Formula & Space group & Case & Method & Remark & Result & expt. \\
\hline
Hg2Zn2STe3 & Cm & (010) surface, 4.3 Å film & HSE12 & doubtful: it includes the strain energy of another functional's geometry & γ_surf 0.12 J/m² & - \\
Rh₂Ru(11-20) surface & No. 164 & thickness t = 4.0 Å & BLYP & doubtful: it includes the strain energy of another functional's geometry & γ_surf 1.87 J/m² & - \\
O₆Ra₂TaTl & No. 225 & Zn_Tl, 1 out of 4 & TASK & - & net spin magnetization integrated over the cell 1 Bohr magnetons; maximum atom-resolved spin moment 0.097 Bohr magnetons & - \\
CrPt₅ & - & film with its surfaces parallel to the (010) planes, ~12 Å thick, outermost Pt replaced by Au & HSE06 & - & calculated VBM–CBM gap 0.00 eV & - \\
Co₅Pt₂(001) surface & No. 12 & thickness t = 17.1 Å & PBEsol & - & electronic density of states near the Fermi level (within about 0.2 eV) 1.116 states/eV per atom; spin polarisation near the Fermi level -70.44 %; maximum atom-resolved spin moment 2.028 Bohr magnetons & - \\
NbNi₃(0001) surface & No. 194 & thickness t = 8.5 Å & LDA & - & E_vac − E_F 5.10 eV & - \\
AsC₂SeTi₄ & No. 187 & neutral v_Ti (site 2 of 2), 32-site supercell, all Δμ = 0 relative to the elemental phases & optB88-vdW & doubtful: it includes the strain energy of another functional's geometry & energy of formation 4.85 eV & - \\
Ag₄Sr₉YZn₂ & No. 8 & middle dopant–dopant configuration & optPBE-vdW & doubtful: it includes the strain energy of another functional's geometry & pair interaction energy E_int (negative values indicate attraction) 0.046 eV & - \\
S₂SeZn₃(11-20) surface & No. 156 & thickness t = 7.7 Å & TPSS & doubtful: it includes the strain energy of another functional's geometry & γ_surf 0.34 J/m² & - \\
CoSiZr & No. 129 & - & r2SCAN+rVV10 & - & average volume per atom 14.8 A^3/atom & - \\
Ti3Mo2Al2C3 & R3m & neutral C vacancy (site 3 of 3), 40-atom cell, from the pure elements & r2SCAN+D3(BJ) & - & energy of formation 2.47 eV & - \\
Ag₂SrTe₂ & No. 15 & - & PBEsol & - & average volume per atom 30.0 A^3/atom & - \\
Mg3TiRh4 & P4/mmm & neutral Ti-on-Mg antisite (site 2 of 3), 32-atom cell, from the pure elements & TM & doubtful: it includes the strain energy of another functional's geometry & energy of formation -1.61 eV & - \\
MgTl2SiTe4 & I-42m & (100) surface, 16.7 Å film & HSE06 & - & calculated direct band gap 1.355 eV & - \\
Mg₄RbSb₃ & No. 166 & neutral v_Rb, 32-site supercell, all Δμ = 0 relative to the elemental phases & PET-OMat-S (machine-learned potential) & - & energy of formation 1.97 eV & - \\
CaNi₄O₈ & No. 166 & - & BEEF-vdW & - & electronic density of states near the Fermi level (within about 0.4 eV) 0.568 states/eV per atom; spin polarisation near the Fermi level 25.16 %; maximum atom-resolved spin moment 1.404 Bohr magnetons & - \\
CaLiSb(001) surface & No. 62 & thickness t = 12.3 Å & HSE12 & - & calculated direct band gap 1.434 eV & - \\
AlGa₂In₄P₇ & No. 160 & neutral v_In (site 4 of 4), 42-atom supercell & AM05 & doubtful: the moment doesn't fit the electron count, so bands are partly filled on this k-mesh & calculated largest eigenvalue gap in the neighborhood of the Fermi level 0.206 eV; calculated E_gap (HOMO-LUMO) 0.000 eV & - \\
Br₅Cs₂FRe(100) surface & No. 107 & thickness t = 14.9 Å & HISS & not the ground state & calculated VBM–CBM gap 3.49 eV & - \\
HfO₇V₂ & No. 205 & Pb_V, 1 out of 8 & HSEsol & - & calculated largest eigenvalue gap in the neighborhood of the Fermi level 3.675 eV; calculated E_gap (HOMO-LUMO) 0.000 eV; net spin magnetization integrated over the cell 1 Bohr magnetons; maximum atom-resolved spin moment 0.181 Bohr magnetons & - \\
Al₃C₃Ga & No. 6 & - & HLE16 & - & electron effective mass 0.30 m_e & - \\
Cu₂S₄SnZn & No. 82 & Co_Sn, 1 out of 5 & N12-SX & - & calculated largest eigenvalue gap in the neighborhood of the Fermi level 1.115 eV; calculated E_gap (HOMO-LUMO) 0.000 eV; net spin magnetization integrated over the cell 1 Bohr magnetons; maximum atom-resolved spin moment 2.166 Bohr magnetons & - \\
ordered Sn₃SbTe₀.₅Se₁.₅ & No. 2 & neutral Sbᵢ, 36-atom supercell & HSE06 & - & electronic density of states near the Fermi level (within about 0.4 eV) 0.280 states/eV per atom & - \\
CdTe & Pnma & (001) surface, 7.7 Å film & HSE06 & doubtful: the cells may differ in a second way, such as a distortion that only some of them made, so their differences needn't come from the stated change & calculated direct band gap 2.216 eV & bulk CdTe (F-43m): band gap 1.49 eV (300 K) \\